Computed values

formula  case  functional  remark  core-level C 1s binding-energy shift (relative to C bonded to 3 H and Al in gaseous AlMe2Cl) [eV]
OH-terminated α-cristobalite SiO2(101) bearing 4.9 single Si–OH groups per square nanometer  C atom (bonded to 3 H and Al; C-Al 1.96 Å) of intact adsorbed AlMe2Cl, coverage 0.61 × 10¹⁴ cm⁻²  PBEsol ΔSCF on r²SCAN+rVV10 geometries  not checked against measurements  -0.92